Calculated properties

Au1 In4 Pd15 [P4/mmm, No. 123], neutral In vacancy (site 1 of 2), 40-atom cell, chemical potentials of the pure elements
functional: r2SCAN+rVV10
formation enthalpy: 3.64 eV

La2Au4Al3Si [P-4m2], neutral Si-on-Au antisite (site 1 of 3), 30-atom cell, from the pure elements
functional: HSE
remark: doubtful: it includes the strain energy of another functional's geometry
formation enthalpy: 0.40 eV

Li1 O6 Ru1 Sc2 [P2₁/c, No. 14], neutral O vacancy (site 2 of 3), 40-atom cell, chemical potentials of the pure elements
functional: HSE
remark: not the ground state; doubtful: it includes the strain energy of another functional's geometry
formation enthalpy: 3.19 eV

Cu1 Ni5 Te8 [I4̄m2, No. 119], neutral N at an interstitial site, 28-atom cell, chemical potentials of the pure elements
functional: r²SCAN
formation enthalpy: 2.85 eV

Au6 Cu3 Ga2 [P1̄, No. 2], neutral Au vacancy (next to 6 Au, 4 Cu and 2 Ga), 33-atom cell, chemical potentials of the pure elements
functional: GGA-PBEsol
formation enthalpy: 0.51 eV

Hf1 Pt2 Se8 Sn1 [C2/m, No. 12], neutral Se vacancy (site 1 of 4), 24-atom cell, chemical potentials of the pure elements
functional: OFR2
remark: doubtful: it includes the strain energy of another functional's geometry
formation enthalpy: 2.14 eV

In1 S2 Sc4 [Cmcm, No. 63], neutral S vacancy, 28-atom cell, chemical potentials of the pure elements
functional: AM05
remark: doubtful: it includes the strain energy of another functional's geometry
formation enthalpy: 4.66 eV

Ga1 P1 [R3̄m, No. 166], neutral H at an interstitial site, 28-atom host supercell, P-rich regime
functional: SevenNet-0 (machine-learned potential)
formation enthalpy: 0.72 eV

Cd5 Mg1 S1 Te5 [P3m1, No. 156], neutral Cd vacancy (site 2 of 5), 36-atom cell, chemical potentials of the pure elements
functional: HSE
remark: doubtful: it includes the strain energy of another functional's geometry
formation enthalpy: 3.34 eV

Nb14 Pt1 W1 [Cmmm, No. 65], neutral C at an interstitial site, 32-atom cell, chemical potentials of the pure elements
functional: N12
remark: doubtful: it includes the strain energy of another functional's geometry
formation enthalpy: -0.71 eV

In3 Mg2 Rh1 [Pmma, No. 51], neutral O at an interstitial site, 24-atom cell, chemical potentials of the pure elements
functional: r2SCAN+D3(BJ)-ATM
remark: doubtful: it includes the strain energy of another functional's geometry
formation enthalpy: -1.75 eV

ordered In₀.₂Ga₀.₈P₀.₄As₀.₆ [I4̄m2, No. 119], neutral Li at an interstitial site, 50-atom cell, chemical potentials of the pure elements
functional: GGA-PBEsol
remark: doubtful
formation enthalpy: -0.04 eV

As1 Cs3 [P6₃cm, No. 185], neutral As vacancy, 24-atom host supercell, Cs-rich regime
functional: r²SCAN
formation enthalpy: 1.02 eV

Ag1 F1 Ni1 O4 S1 [P1̄, No. 2], neutral O vacancy (site 2 of 4), 32-atom cell, chemical potentials of the pure elements
functional: AM05
remark: doubtful: it includes the strain energy of another functional's geometry
formation enthalpy: 2.17 eV

Co6 Ga5 Ge1 [Cmmm, No. 65], neutral Co vacancy (next to 6 Co, 6 Ga and 2 Ge), 36-atom cell, chemical potentials of the pure elements
functional: SevenNet-l3i5 (machine-learned potential)
formation enthalpy: 0.32 eV

Co1 La1 Ni1 [P6̄m2, No. 187], neutral Co antisite on the La site, 24-atom cell, chemical potentials of the pure elements
functional: r²SCAN
remark: doubtful: it includes the strain energy of another functional's geometry
formation enthalpy: 2.59 eV

Pt2 S2 Se4 Ta1 [Cm, No. 8], neutral S antisite on the Se site (site 3 of 4), 27-atom cell, chemical potentials of the pure elements
functional: rVV10
formation enthalpy: -0.11 eV

Al3 Mo1 Ru4 [P4/mmm, No. 123], neutral Al antisite on the Ru site, 32-atom cell, chemical potentials of the pure elements
functional: GGA-PBEsol
formation enthalpy: 0.82 eV

Zr2Ni2Sn [P42/mnm], neutral Ni vacancy, 40-atom cell, from the pure elements
functional: GGA-PBEsol
formation enthalpy: 1.46 eV

ReOCl4 [I4], neutral Cl vacancy, 30-atom cell, from the pure elements
functional: HSE
remark: doubtful: it includes the strain energy of another functional's geometry
formation enthalpy: 1.35 eV

Hf5 N5 Ti1 [C2/m, No. 12], neutral N vacancy (site 1 of 3), 33-atom cell, chemical potentials of the pure elements
functional: PET-OMat-S (machine-learned potential)
formation enthalpy: 3.13 eV

Sr4Zn3Ga [Pmm2], neutral Zn vacancy (site 1 of 3), 32-atom cell, from the pure elements
functional: rev-vdW-DF2
remark: doubtful: it includes the strain energy of another functional's geometry
formation enthalpy: 0.77 eV

Ga8Te3SeS4 [P1], neutral Te interstitial, 32-atom cell, from the pure elements
functional: r2SCAN+D3(BJ)
formation enthalpy: 2.01 eV

ordered W₀.₇₅Mo₀.₂₅S₀.₅Te₁.₅ [Pmm2, No. 25], neutral S vacancy, 24-atom cell, chemical potentials of the pure elements
functional: DFT-LDA
remark: doubtful: it includes the strain energy of another functional's geometry
formation enthalpy: 3.97 eV